First-principles data

Compound	Case	Method	Remark	Result
the reaction SiH3N(CH3)2* → SiH2N(CH3)2* + H* on Si-terminated PtSi(011) (axes b < a < c) precovered with 5.1 F per nm²	1.58 nm² cell	rev-vdW-DF2	the surface itself rearranges; the layer rearranges into a higher form than its reference, and a lower one may exist; DFT didn't follow the whole path	Si-H distance in the transition state (breaking bond) 2.23 Å; magnitude of the transition state's imaginary frequency (rigid slab) 222 cm-1; net Bader charge on the adsorbate in the transition state 0.44 e; zero-point correction to the forward barrier 0.00 eV
Si3H8* + Br* → SiH3SiH2SiH2* + HBr* step on Si-terminated Mo3Si(110) bearing a Br precoverage of 7.4 atoms per nm²	1.35 nm² surface supercell	rev-vdW-DF2	the barrier may be too high, as the path starts above the reactants' lowest state; the layer rearranges into a higher form than its reference, and a lower one may exist	Si-H distance in the transition state (breaking bond) 2.26 Å; H-Br distance in the transition state (forming bond) 1.67 Å; magnitude of the transition state's imaginary frequency (rigid slab) 556 cm-1; net Bader charge on the adsorbate in the transition state -0.33 e; zero-point correction to the forward barrier -0.10 eV